formula & space group & functional & result \\
\hline
Ba$_2$Ag$_3$Ga$_4$Al & P$\bar{4}$m2 & r2SCAN meta-GGA & 4p orbital population per Ga atom (occupied states) 2.5; gallium 4p band centre (filled states only, Fermi level at zero) -2.28 eV; 3p orbital population per Al atom (occupied states) 2.3; aluminum 3p band centre (filled states only, Fermi level at zero) -3.13 eV \\
LiZr$_3$Se$_6$ & P$\bar{3}$m1 & r2SCAN+rVV10 & volume-normalised absorption cross-section of a small spherical particle in water over 400–700 nm 15 μm²/μm³; volume-normalised absorption cross-section of a small spherical particle in water over 700–1350 nm 1.3 μm²/μm³ \\